RbNpNbO6 (Imma, orthorhombic) | r2SCAN+U | calculated minimum direct energy gap 2.25 eV | calculated band gap with SOC 1.96 eV
Cs2CuI2Br4 (I4/mmm, tetragonal) | hybrid DFT (HSE06) | calculated minimum direct energy gap 1.58 eV | calculated band gap with SOC 1.36 eV
Cr5N6 (P63/mcm, hexagonal) | hybrid DFT (HSE06) | calculated minimum direct energy gap 0.43 eV
NaGdAs2O7 (C2, monoclinic) | hybrid DFT (HSE06) | calculated minimum direct energy gap 5.75 eV
BaMo(BO3)2 (P-1) | hybrid DFT (HSE06) | calculated minimum direct energy gap 1.95 eV
C16H16O4S (P-1, triclinic) | hybrid DFT (HSE06) | calculated minimum direct energy gap 2.91 eV | calculated band gap with SOC 2.85 eV
MgNiTiO(PO4)2 (Pnma) | hybrid DFT (HSE06) | calculated minimum direct energy gap 4.59 eV
NaSmSiO4 (Pnma, orthorhombic) | hybrid DFT (HSE06) (remark: 4f levels left out) | calculated minimum direct energy gap 6.00 eV
Ba2Mn(HPO4)2(H2PO4)2 (P21/c, monoclinic) | hybrid DFT (HSE06) | calculated minimum direct energy gap 5.90 eV
CoMnAlO4 (P4122, tetragonal) | hybrid DFT (HSE06) | calculated minimum direct energy gap 1.90 eV
Au(AsF6)F (Imma, orthorhombic) | DFT (r2SCAN) | calculated minimum direct energy gap 1.12 eV | calculated band gap with SOC 0.76 eV
Rb2PuO2Cl4 (C2/m, monoclinic) | hybrid DFT (HSE06) | calculated minimum direct energy gap 2.84 eV
Sr3CaMnO6 (R-3c, rhombohedral) | hybrid DFT (HSE06) | calculated minimum direct energy gap 4.09 eV
YInSe2 (R-3m, rhombohedral) | hybrid DFT (HSE06) | calculated minimum direct energy gap 2.06 eV | calculated band gap with SOC 1.15 eV
RaGd2PtO5 (P4/mbm, tetragonal) | hybrid DFT (HSE06) | calculated minimum direct energy gap 4.12 eV | calculated band gap with SOC 3.92 eV
CaCu3V4O12 (R-3, rhombohedral) | hybrid DFT (HSE06) | calculated minimum direct energy gap 1.86 eV
K2Sb(SO4)F3 (P212121, orthorhombic) | hybrid DFT (HSE06) | calculated minimum direct energy gap 6.28 eV | calculated band gap with SOC 6.19 eV | calculated E_g^dir (with SOC) 6.22 eV
TbTmAg2O4 (P-3m1) | hybrid DFT (HSE06) (remark: 4f levels left out) | calculated minimum direct energy gap 4.22 eV
Cs2TlTiBr6 (P-1, triclinic) | hybrid DFT (HSE06) | calculated minimum direct energy gap 2.61 eV | calculated band gap with SOC 2.52 eV
RbPb2UBr8 (P2/m, monoclinic) | r2SCAN+U | calculated minimum direct energy gap 1.55 eV | calculated band gap with SOC 0.78 eV
Sr2EuSbBr3 (P4/mmm, tetragonal) | hybrid DFT (HSE06) | calculated minimum direct energy gap 1.82 eV | calculated band gap with SOC 1.59 eV
Na2Fe(CO3)(PO4) (P21/m, monoclinic) | hybrid DFT (HSE06) | calculated minimum direct energy gap 3.60 eV
TlBiW2O8 (C2/c) | hybrid DFT (HSE06) | calculated minimum direct energy gap 3.85 eV | calculated band gap with SOC 3.56 eV | calculated E_g^dir (with SOC) 3.61 eV
NiAmAtO6 (P312, trigonal) | hybrid DFT (HSE06) | calculated minimum direct energy gap 0.72 eV